{"compound": "Pb2GeSn", "space_group": "R3m", "method": "PBE", "remark": "without LO-TO splitting", "highest-frequency Γ mode without LO–TO splitting [cm^-1]": 182}